Within r2SCAN+rVV10, acetylacetone (enol) adsorbed on Ge(111), with one H on each top Ge atom (molecularly adsorbed at 0.80 per nm²) is found to have a closest nonbonded contact between adsorbate C and surface H of 2.72 Å.